DFT results

HSE06 hybrid DFT predicts that the 2p3/2 core orbital of calcium in tetragonal NaCaVF6 (P42nm) has a binding energy from the valence band top of 344.95 eV.
r2SCAN meta-GGA gives the 3d core orbital of tellurium in diindium pentatelluride(I) (Cc) (reference: NiTe2, in space group 164) a binding energy from the valence band top of 572.35 eV, a binding energy shift of -0.27 eV, an initial state part of the shift of -0.88 eV and a screening part of the shift of 0.62 eV.
r2SCAN meta-GGA gives the 3d core orbital of barium in monoclinic BaSr4O5 (C2/m) (reference: barium, in space group 229) a binding energy from the valence band top of 777.65 eV, a binding energy shift of -2.85 eV, an initial state part of the shift of -4.60 eV and a screening part of the shift of 1.74 eV.
r2SCAN meta-GGA predicts that the 3d core orbital of germanium in tetragonal Ge3Si (P-4m2) (reference: germanium, in space group 227) has a binding energy from the valence band top of 29.23 eV, a binding energy shift of -0.13 eV, an initial state part of the shift of -0.18 eV and a screening part of the shift of 0.06 eV.